Compound  Space group  Case  Theory  Harmonic mean of the directional hole effective masses [mₑ]
AgLi₃Cl₄  R-3m, #166  -  DFT (PBEsol)  1.832
TiZrPbSnO₆  Imm2, #44  +2.4% biaxial strain in the (001) plane  optB88-vdW  0.648